Formula & Symmetry & Functional & Remark & Mean atomic volume [Å^3/atom] \\
\hline
cubic perovskite potassium nickel trifluoride & - & DFT (PBE) & - & 13 \\
tetragonal Mg2HfSnO6 & No. 123 & MACE-MPA-0 (machine-learned potential) & - & 13 \\
trigonal CuBiTe2 & No. 156 & DFT-LDA & - & 31 \\
orthorhombic LaMnCu & No. 74 & MACE-MPA-0 (machine-learned potential) & not the ground state & 19 \\